| compound | space group | system | functional | remark | result |
|---|---|---|---|---|---|
| fcc aluminum | - | - | DFT (PBEsol) | - | density of states within about 0.2 eV of the Fermi energy 0.391 states/eV per atom; mean magnitude of the group velocity on the Fermi surface 14.95 10⁵ m/s |
| cobalt (Co) | - | (001)-oriented film, about 12 Å thick, with copper in place of the outermost cobalt | RPBE | - | density of states within about 0.2 eV of the Fermi energy 1.020 states/eV per atom; spin polarisation in the vicinity of the Fermi level -70.75 %; largest single-site spin moment (m$_{max}$) 1.695 Bohr magnetons |
| PtCu | R$\bar{3}$m | (10$\bar{1}$1) face, 6.9 Å thick film | DFT (PBE) | - | density of states within about 0.2 eV of the Fermi energy 0.823 states/eV per atom |
| IrCo2 | C2/c | (001) surface, 10.4 Å film | DFT (PBEsol) | - | density of states within about 0.2 eV of the Fermi energy 1.373 states/eV per atom; spin polarisation in the vicinity of the Fermi level -13.71 %; largest single-site spin moment (m$_{max}$) 1.748 Bohr magnetons |
| Pd6GeSi2 | P-62m | (10-10) surface, 5.7 Å film | optB88-vdW | - | density of states within about 0.2 eV of the Fermi energy 0.308 states/eV per atom |
| MnP-type platinum silicide | - | (001) face, 14.8 Å thick film | DFT (PBEsol) | - | density of states within about 0.2 eV of the Fermi energy 0.349 states/eV per atom |
| Sc$_{2}$In | P6$_{3}$/mmc | (10$\bar{1}$0) face, 4.3 Å thick film | DFT (LDA) | - | density of states within about 0.2 eV of the Fermi energy 1.498 states/eV per atom |
| C54 titanium digermanide | - | (001) face, 10.9 Å thick film | rev-vdW-DF2 | - | density of states within about 0.2 eV of the Fermi energy 0.765 states/eV per atom |
| black arsenic | - | - | DFT (r2SCAN) | - | density of states within about 0.2 eV of the Fermi energy 0.056 states/eV per atom |
| HfFeSi | Pnma | (010) surface, 3.9 Å film | DFT (PBE) | doubtful | density of states within about 0.2 eV of the Fermi energy 1.038 states/eV per atom |
| WMo$_{2}$Si$_{6}$ | - | (001)-oriented film, thickness ≈ 10 Å, indexed as {100} in the underlying tetragonal cell, Nb substituted for the outermost Mo | DFT (PBEsol) | - | density of states within about 0.2 eV of the Fermi energy 0.448 states/eV per atom |
| RuCoAl4 | R-3m | (11-20) surface, 8.1 Å film | DFT (PBE) | - | density of states within about 0.2 eV of the Fermi energy 0.609 states/eV per atom |
| CaZn$_{2}$Ge$_{2}$ | P4/nmm | (100) face, 4.2 Å thick film | DFT (LDA) | - | density of states within about 0.2 eV of the Fermi energy 0.394 states/eV per atom |
| ZnPt | - | (001)-oriented film, about 7 Å thick, with aluminum in place of the outermost platinum | DFT (PBEsol) | doubtful | density of states within about 0.2 eV of the Fermi energy 0.342 states/eV per atom |
| copper(II) oxide (CuO) | P4$_{2}$/mmc | (101) face, 7.7 Å thick film | DFT (r2SCAN) | - | density of states within about 0.2 eV of the Fermi energy 0.691 states/eV per atom |
| HfTiN$_{2}$ | Pmmn | - | PW91 | - | density of states within about 0.2 eV of the Fermi energy 0.364 states/eV per atom |
| TiTaRu$_{2}$ | P4/mmm | (110) face, 8.7 Å thick film | DFT (PBE) | doubtful | density of states within about 0.2 eV of the Fermi energy 0.714 states/eV per atom |
| TaW | Cmme | (110) face, 7.9 Å thick film | DFT (PBEsol) | - | density of states within about 0.2 eV of the Fermi energy 0.954 states/eV per atom |
| CoSn2 | - | (101) film, about 8 Å thick | PW91 | - | density of states within about 0.2 eV of the Fermi energy 0.685 states/eV per atom |
| W$_{2}$MoSi$_{6}$ | Fmmm | (001) face, 6.8 Å thick film | rev-vdW-DF2 | - | density of states within about 0.2 eV of the Fermi energy 0.683 states/eV per atom |
| MgFeB$_{4}$ | P6/mmm | - | DFT (PBE) | - | density of states within about 0.2 eV of the Fermi energy 0.428 states/eV per atom; spin polarisation in the vicinity of the Fermi level -0.87 %; largest single-site spin moment (m$_{max}$) 2.083 Bohr magnetons |
| TiNbGe$_{2}$ | Cmmm | (010) face, 7.0 Å thick film | DFT (PBE) | - | density of states within about 0.2 eV of the Fermi energy 0.763 states/eV per atom |
| TaNbN$_{2}$ | Imm2 | - | DFT (PBE) | doubtful | density of states within about 0.2 eV of the Fermi energy 0.062 states/eV per atom |
| LiSc | P4/nmm | (100) face, 6.4 Å thick film | DFT (PBEsol) | - | density of states within about 0.2 eV of the Fermi energy 1.143 states/eV per atom |
| RuNiSi$_{4}$ | C2/m | (100) face, 6.3 Å thick film | DFT (PBE) | - | density of states within about 0.2 eV of the Fermi energy 0.458 states/eV per atom |
| ε-Cu$_{3}$Sn | Pmmn | (100) face, 4.3 Å thick film | DFT (PBE) | - | density of states within about 0.2 eV of the Fermi energy 0.510 states/eV per atom |
| ZrTa$_{2}$C$_{3}$ | P$\bar{3}$m1 | (10$\bar{1}$0) face, 8.3 Å thick film | WC | - | density of states within about 0.2 eV of the Fermi energy 0.337 states/eV per atom |
| LaAu | Cmcm | - | DFT (r2SCAN) | - | density of states within about 0.2 eV of the Fermi energy 0.681 states/eV per atom; mean magnitude of the group velocity on the Fermi surface 4.750 10⁵ m/s |
| rhombohedral Bi | R-3m | (11-20) surface, 11.5 Å film | DFT (PBEsol) | doubtful | density of states within about 0.2 eV of the Fermi energy 0.127 states/eV per atom |
| TiVC2 | P4/mmm | (110) surface, 10.5 Å film | DFT (LDA) | - | density of states within about 0.2 eV of the Fermi energy 0.434 states/eV per atom |
| NiCu$_{2}$ | C2/m | - | DFT (PBE) | - | density of states within about 0.2 eV of the Fermi energy 0.708 states/eV per atom |
| dibarium nitride (Ba$_{2}$N) | R$\bar{3}$m | - | DFT (PBE) | - | density of states within about 0.2 eV of the Fermi energy 0.613 states/eV per atom; mean magnitude of the group velocity on the Fermi surface 2.806 10⁵ m/s |